At the PBE level, WPt6Al6 (Cm) (remark: doubtful: it includes the strain energy of another functional's geometry) shows a formation energy from the elements of -0.6 eV atom⁻¹.

At the PBEsol level, K2ZrO3 (Pnma) shows a m_e* of 0.52 m_0.

At the PBE level, B2 CoFe (uniaxial [110] strain of -3%, laterally clamped) shows a lowest zone-center optical phonon frequency (negative if imaginary) of 239.8 cm-1.

According to GW (G0W0 from LDA), BaMg2Bi2 (P-3m1) has a calculated smallest direct gap of 0.915 eV.

At the PET-OMat-S (machine-learned potential) level, TiRuO3 (R3c) shows a lowest zone-center optical phonon frequency (negative if imaginary) of 112.6 cm-1.

At the PET-MAD-S 1.6+D3(BJ) (machine-learned potential) level, Al3PAsSb (Imm2) (using the Ga3PAsSb cell parameters) shows a Voigt–Reuss–Hill shear modulus of 36.97 GPa, an aggregate Young's modulus Y (VRH) of 94.32 GPa, a ν_VRH of 0.276, a polycrystalline longitudinal sound velocity of 5.721 km/s, an isotropic aggregate V_S of 3.184 km/s and a Θ_D (elastic) of 369.0 K.

According to PBEsol, TaFe2Al (Fm-3m) (using the CrFe2Al cell parameters) has a net magnetic moment μ of 0.0 μB/atom.

According to SevenNet-l3i5 (machine-learned potential), TaNb3As2N2 (Pmm2) (remark: doubtful: it relaxed to a cell whose proportions differ from the given one's by over 8%) has a volume per atom of 14 Å³/atom.

According to LAK, MgSeO4 (Cmcm) (remark: doubtful: it includes the strain energy of another functional's geometry) has a formation energy from the elements of -1.7 eV atom⁻¹. Measurements on MgSeO4 (phase not stated) find a formation enthalpy of -968.51 kJ/mol (298 K).

At the r²SCAN level, SnSi11 (P3m1) shows a volume per atom of 21 Å³/atom.

According to LDA, NbW2MoSi8 (P2/m) ((010)-plane biaxial strain: +1.5%) has an a of 6.502 Å, a lattice parameter b of 3.164 Å, a length of lattice vector c of 8.635 Å, a density of 7.882 g/cm³, a nearest-neighbor distance averaged over all atoms of 2.619 Å and a shortest Mo–neighbor distance in the first coordination shell of 2.614 Å.

At the LDA level, GeSiO4 (Cmmm) (+2% uniaxial strain along [100]) shows a volume per atom of 9 Å³/atom.

According to HSEsol, Pb2SnTiO6 (Pmm2) has a calculated bandgap energy of 3.0 eV.

According to LDA, Cd2Bi (P6/mmm) has a volume per atom of 25 Å³/atom.

According to r2SCAN+D3(BJ), BiSbSeTe2 (Cm) (-0.8% uniaxial strain along [100]) has a volume per atom of 32 Å³/atom.

At the PBEsol level, Ba2BiTaO6 (Amm2) shows a density of 7.572 g/cm³, a nearest-neighbor distance averaged over all atoms of 2.149 Å, an a of 8.310 Å, a lattice parameter b of 6.278 Å, a length of lattice vector c of 6.395 Å and an average nearest-neighbor distance at the 3-coordinate Ba site of 2.784 Å.